Q: What does GGA-PBE give for TiTaAl<sub>4</sub> in Amm2, #38 (remark: doubtful: it includes the strain energy of another functional's geometry)?
A: The formation energy from the elements is -0.34 eV/atom.